Simulation summary

adsorbate-free cubic-phase TaN(100) with structural distortion, O atom (bonded to Mo, and to Ta of the surface) of intact adsorbed MoOCl4, coverage 0.65 per nm² by RPBE ΔSCF on r²SCAN+rVV10 geometries (remark: not checked against measurements; the thin slab distorts; the surface is metastable, as it has a lower form; partly dissociated, with a bond stretched by over 18%; the slab is probably too thin, so it may be 0.4 eV off; at best metastable, as a reacted form is lower) => BE(O 1s) + Φ(adsorbate-free surface) − BE(O 1s, O bonded to Mo in MoOCl4 gas) -5.94 eV
W(110) slab with a p(2×1) array of O adatoms in threefold-coordinated hollows (½ monolayer), O atom (in CH3O; bonded to C, and to 3 W of the surface) of the adsorbed product of the step MeOH → OMe* + H* (MeOH dissociates at a bond to H), coverage 0.88 per nm² by PBEsol ΔSCF on r²SCAN+rVV10 geometries (remark: not checked against measurements; the product may have lower forms) => core-level O 1s binding-energy shift (relative to O bonded to H and C in gaseous MeOH, after adding the adsorbate-free surface's work function) -1.53 eV
amorphous In-Zn-O with In:Zn = 2:1, O atom (of a hydroxyl; neighbours Zn at 1.96 Å (which has 4 O), In at 2.30 Å (6 O), In at 2.30 Å (5 O); H at 0.975 Å; 0.98 Å from the defect) at interstitial H (charge +1; as a hydroxyl; nearest metals In at 2.6 Å, Zn at 2.6 Å, In at 2.7 Å, In at 2.7 Å and In at 3.0 Å) by r²SCAN ΔSCF (remark: a learned potential made the glass; includes a lasting rearrangement of the glass; without the cell's charged background, about 0.2 eV higher per unit of positive charge) => O 1s binding energy relative to the average for oxygen in the defect-free film 1.89 eV
bare (0001)-oriented cobalt surface, O atom (bonded to N, and to Co of the surface) of intact adsorbed N2O, coverage 1.19 per nm² by r²SCAN ΔSCF on r²SCAN+rVV10 geometries (remark: not checked against measurements; at best metastable, as a reacted form is lower) => BE(O 1s) + Φ(adsorbate-free surface) − BE(O 1s, O bonded to N in N2O gas) -6.69 eV, O 1s BE shift, initial-state part (adsorbate-free surface WF added, reference: O bonded to N in gas-phase N2O) -1.49 eV, O 1s BE shift due to final-state effects, referenced to O bound to N in N2O vapor (WF of the adsorbate-free surface added to the BE) -5.20 eV
orthorhombic Hf0.5Zr0.5O2(100) slab supported on non-crystalline SiO2, O atom (bonded to 2 Hf at 2.08 to 2.22 Å and 1 Zr at 2.11 Å; 4.0 Å from the defect's centre; 4.6 Å into the orthorhombic Hf0.5Zr0.5O2 from the interface) at interstitial H (charge -1; 4.2 Å into the orthorhombic Hf0.5Zr0.5O2 from the interface) in a stack by r²SCAN ΔSCF on HSE06 geometries (remark: atoms' shifts narrowly missed their lab check; one small model of the interface; the alloy is an ordered stand-in) => O 1s XPS shift relative to the mean line of pristine orthorhombic Hf0.5Zr0.5O2 -0.45 eV
amorphous In-Ga-O with In:Ga = 3:1, O atom (neighbours In at 2.02 Å (which has 4 O), In at 2.12 Å (5 O), In at 2.13 Å (6 O); 3.0 Å from the defect) at an O vacancy holding one H (charge +1; as H on metal; the missing O was bonded to 3 In and 1 Ga; nearest metals In at 2.0 Å, In at 2.4 Å, Ga at 2.5 Å, In at 2.6 Å and In at 2.8 Å) by r²SCAN ΔSCF (remark: not checked against measurements; a learned potential made the glass; includes a lasting rearrangement of the glass; without the cell's charged background, about 0.2 eV higher per unit of positive charge) => O 1s binding energy relative to the average for oxygen in the defect-free film -0.38 eV
amorphous InGaZnO_x (In/Ga/Zn molar ratio 1/4/1), hydroxyl's O at interstitial H (charge +1) by HSE06 ΔSCF on r²SCAN geometries (remark: a learned potential made the glass; without the cell's charged background, about 0.2 eV higher per unit of positive charge; some sites include a lasting rearrangement of the glass) => ΔE_B(O 1s) averaged over the 3 sites with a first coordination shell of 1 In and 2 Ga, measured from the mean O value in the film without defects 1.49 eV, average O 1s binding energy shift of the 4 O atoms coordinated by 1 In, 1 Ga and 1 Zn, with respect to the O average in the defect-free film 1.55 eV
bare NiSi (010) substrate (Pnma axes, b < a, c), O atom (bonded to C, and to Si of the surface) of intact adsorbed Cr(CO)6, coverage 0.89 per nm² by r²SCAN ΔSCF on r²SCAN+rVV10 geometries (remark: not checked against measurements; the thin slab distorts; the surface is metastable, as it has a lower form; at best metastable, as a reacted form is lower) => BE(O 1s) + Φ(adsorbate-free surface) − BE(O 1s, O bonded to C in Cr(CO)6 gas) -3.88 eV, O 1s BE shift, initial-state part (adsorbate-free surface WF added, reference: O bonded to C in gas-phase Cr(CO)6) -1.36 eV, O 1s BE shift due to final-state effects, referenced to O bound to C in Cr(CO)6 vapor (WF of the adsorbate-free surface added to the BE) -2.52 eV
amorphous In-Ga-O with In:Ga = 2:1, O atom (neighbours Ga at 1.95 Å (which has 4 O), In at 2.23 Å (6 O), In at 2.24 Å (5 O), In at 2.35 Å (6 O); 2.42 Å from the defect) at an O vacancy (charge 0; the missing O was bonded to 2 In and 1 Ga; nearest metals In at 1.9 Å, In at 2.1 Å, Ga at 2.2 Å, In at 3.6 Å and In at 3.6 Å) by r²SCAN ΔSCF (remark: not checked against measurements; a learned potential made the glass; it may ionize in a larger cell) => O 1s binding energy relative to the average for oxygen in the defect-free film 0.12 eV
amorphous InGaZnO_x (In/Ga/Zn molar ratio 1/1/2), O atom (neighbours Ga at 1.86 Å (which has 4 O), Zn at 1.91 Å (4 O), In at 2.03 Å (5 O); 2.88 Å from the defect) at an O vacancy holding one H (charge -1; as H on metal; the missing O was bonded to 1 In, 1 Ga and 2 Zn; nearest metals In at 1.6 Å, Ga at 1.6 Å, Zn at 2.5 Å, Ga at 2.9 Å and Zn at 2.9 Å) by LAK ΔSCF on r²SCAN geometries (remark: not checked against measurements; a learned potential made the glass; metals trap two of the electrons, and in HSE06 such forms are almost never as stable as charge +1; without the cell's charged background, about 0.2 eV higher per unit of positive charge) => O 1s binding energy relative to the average for oxygen in the defect-free film -0.26 eV
Al2O3-covered GaN(0001), O atom (bonded to 3 Al at 1.74 to 1.83 Å; 3.4 Å from the defect's centre; 1.4 Å into the amorphous Al2O3 from the interface at the N face (000-1) of GaN) at an N dangling bond (backed by three Ga) with O in place of the N (charge 0; 1.2 Å into the GaN from the interface at the N face (000-1) of GaN) in a stack by HSE06 ΔSCF (remark: atoms' shifts narrowly missed their lab check; one small model of the interface; the glass has partly ordered) => ΔE_B(O 1s) relative to the same atom in the defect-free system -0.07 eV
amorphous Ga-Zn-O with Ga:Zn = 2:1, O atom (neighbours Ga at 1.85 Å (which has 4 O), Ga at 1.92 Å (4 O), Zn at 1.95 Å (3 O); 1.98 Å from the defect) at an O vacancy (charge +2; the missing O was bonded to 2 Ga and 1 Zn; nearest metals Ga at 2.3 Å, Zn at 2.3 Å, Ga at 2.4 Å, Ga at 3.1 Å and Ga at 3.4 Å) by HSE06 ΔSCF on r²SCAN geometries (remark: not checked against measurements; a learned potential made the glass; without the cell's charged background, about 0.2 eV higher per unit of positive charge) => O 1s binding energy relative to the average for oxygen in the defect-free film 0.47 eV
amorphous In-Zn-O with In:Zn = 1:2, O atom (neighbours Zn at 2.07 Å (which has 3 O), Zn at 2.07 Å (4 O), Zn at 2.11 Å (5 O), Zn at 2.13 Å (5 O), Zn at 2.32 Å (5 O); 2.67 Å from the defect) at an O vacancy (charge 0; the missing O was bonded to 4 Zn; nearest metals Zn at 1.4 Å, Zn at 1.6 Å, Zn at 1.7 Å, Zn at 2.3 Å and Zn at 3.1 Å) by HSE06 ΔSCF on r²SCAN geometries (remark: not checked against measurements; a learned potential made the glass) => O 1s binding energy relative to the average for oxygen in the defect-free film -0.23 eV
monoclinic hafnium oxide (P2_1/c), nearest-neighbor Ba_Hf–Cu_i pair, charge -3, atom: O with 1 Cu at 1.98 Å, 2 Hf at 2.03 to 2.11 Å, 1 O at 2.55 Å and 1 Ba at 2.59 Å, 2.0 Å from the defect by r²SCAN ΔSCF (remark: such values missed their lab check) => ΔE_B(O 1s) relative to the same site in the perfect lattice -1.27 eV, O 1s BE shift referenced to the mean over O sites in the pristine host -1.52 eV, initial-state contribution to the O 1s core-level shift relative to the same site in the perfect crystal -0.81 eV, final-state contribution to the O 1s core-level shift relative to the same site in the perfect crystal -0.46 eV
hexagonal lanthanum oxide (P-3m1), nearest-neighbor Al_La–Hf_La pair, charge +1, atom: O with 1 Al at 1.80 Å, 1 Hf at 2.12 Å and 2 La at 2.48 to 2.49 Å, 1.8 Å from the defect by HSE06 ΔSCF on r²SCAN geometries (remark: such values missed their lab check) => ΔE_B(O 1s) relative to the same site in the perfect lattice 0.95 eV, O 1s BE shift referenced to the mean over O sites in the pristine host 1.08 eV
MgO (Fm-3m), Ga on Mg's site next to interstitial H, charge 0, atom: O with 5 Mg at 1.92 to 2.18 Å, 2.0 Å from the defect by HSE06 ΔSCF on r²SCAN geometries (remark: such values missed their lab check) => O 1s BE shift vs. pristine crystal -1.02 eV